Computed values

Ru₂IrNi (P-6m2, #187) by PET-OMAD-S (machine-learned potential) -> elastic stiffness coefficient c44 114.7 GPa, Poisson's ratio (Voigt–Reuss–Hill average) 0.292, aggregate compressional wave velocity V_P 5.846 km s⁻¹, transverse elastic wave velocity in the polycrystal 3.170 km s⁻¹, θ_D^el 448.8 K
ordered Si₀.₅Ge₀.₅ (P-3m1, #164) by DFT-PBEsol -> elastic stiffness coefficient c44 42.61 GPa, Poisson's ratio (Voigt–Reuss–Hill average) 0.233, empirically estimated Vickers hardness 7.942 GPa, aggregate compressional wave velocity V_P 6.199 km s⁻¹, transverse elastic wave velocity in the polycrystal 3.657 km s⁻¹, θ_D^el 435.4 K
Al3As2Sb (I-4m2) by PET-OMAD-S (machine-learned potential) -> elastic stiffness coefficient c44 42.62 GPa, Poisson's ratio (Voigt–Reuss–Hill average) 0.273, empirically estimated Vickers hardness 4.877 GPa, aggregate compressional wave velocity V_P 5.135 km s⁻¹, transverse elastic wave velocity in the polycrystal 2.869 km s⁻¹, θ_D^el 325.8 K
HfAg₂In (Fm-3m, #225) by DFT-PBEsol -> elastic stiffness coefficient c44 69.71 GPa, Poisson's ratio (Voigt–Reuss–Hill average) 0.390